Simulation summary

We ran ωB97M-V//ωB97X-D3(BJ) on the gas-phase dissociation SeH(OtBu)⁺ → Se(OtBu)⁺ + H (remark: not checked against measurements; the ion is at best metastable) and found that its 0 K dissociation energy is 2.86 eV.